{"compound": "monoclinic ZrO2", "system": "Ag at an interstitial site (Ag(i)), in the lowest form on its migration path", "method": "DFT-PBEsol", "remark": "a rival form or path lies close; not checked against measurements", "relaxation volume (charge +2, Fermi level at the valence band top) [Å³]": 11.3, "relaxation volume (charge +2, Fermi level at the conduction band bottom) [Å³]": 13.2}
{"compound": "bixbyite In2O3", "space_group": "Ia-3", "system": "N on O's site next to Zn on In's site, in its lowest form at each charge", "method": "DD-r²SCAN", "remark": "not checked against measurements", "relaxation volume (charge +3, Fermi level at the valence band top) [Å³]": 10.1, "relaxation volume (charge +3, Fermi level at the conduction band bottom) [Å³]": 27.2}
{"compound": "hexagonal GaN", "system": "Be–As complex (BeGa–AsN), in its lowest form at each charge", "method": "DD-r²SCAN", "remark": "not checked against measurements", "relaxation volume (charge +1, Fermi level at the valence band top) [Å³]": 8.8, "relaxation volume (charge +1, Fermi level at the conduction band bottom) [Å³]": 14.9, "slope of the formation energy with tensile biaxial strain in the (001) plane (charge +1, Fermi level at the valence band top) [meV/%]": -121, "slope of the formation energy with tensile strain under uniaxial stress along [100] (charge +1, Fermi level at the valence band top, minimum over orientations) [meV/%]": -140, "slope of the formation energy with tensile strain under uniaxial stress along [100] (charge +1, Fermi level at the valence band top, maximum over orientations) [meV/%]": 83}
{"compound": "corundum (Al2O3)", "system": "Ta at an interstitial site (Ta(i)), in its lowest form at each charge", "method": "DD-r²SCAN", "remark": "not checked against measurements", "relaxation volume (charge +3, Fermi level at the valence band top) [Å³]": 25.1, "relaxation volume (charge +3, Fermi level at the conduction band bottom) [Å³]": 49.3, "slope of the formation energy with tensile biaxial strain in the (001) plane (charge +3, Fermi level at the valence band top) [meV/%]": -324, "slope of the formation energy with tensile strain under uniaxial stress along [100] (charge +3, Fermi level at the valence band top) [meV/%]": -114}
{"compound": "HfSiO4", "space_group": "I41/amd", "system": "interstitial In, in the lowest form on its migration path", "method": "DFT-PBEsol", "remark": "a rival form or path lies close; not checked against measurements", "relaxation volume (charge +1, Fermi level at the valence band top) [Å³]": 17.8, "relaxation volume (charge +1, Fermi level at the conduction band bottom) [Å³]": 21.4}
{"compound": "α-quartz GeO2", "space_group": "P3121", "system": "N on O's site next to P on Ge's site, in its lowest form at each charge", "method": "DFT-r2SCAN", "remark": "the pair may not be bound; not checked against measurements", "relaxation volume (charge +1, Fermi level at the valence band top) [Å³]": -8.5, "relaxation volume (charge +1, Fermi level at the conduction band bottom) [Å³]": -1.8}
{"compound": "3C-GaP", "system": "vacancy–Mg complex (VGa–MgGa), in its lowest form at each charge", "method": "DFT-HSE06", "remark": "the pair may not be bound; an unsure charge correction; not checked against measurements", "relaxation volume (charge -4, Fermi level at the valence band top) [Å³]": -3.8, "relaxation volume (charge -4, Fermi level at the conduction band bottom) [Å³]": 9.1}
{"compound": "cubic diamond (C)", "system": "C–B complex (C(i)–B(C)), in its lowest form at each charge", "method": "DFT-HSE06", "relaxation volume (charge 0) [Å³]": 11.3, "slope of the formation energy with tensile biaxial strain in the (001) plane (charge 0, minimum over orientations) [meV/%]": -724, "slope of the formation energy with tensile biaxial strain in the (001) plane (charge 0, maximum over orientations) [meV/%]": -338, "slope of the formation energy with tensile strain under uniaxial stress along [110] (charge 0, minimum over orientations) [meV/%]": -502, "slope of the formation energy with tensile strain under uniaxial stress along [110] (charge 0, maximum over orientations) [meV/%]": -148}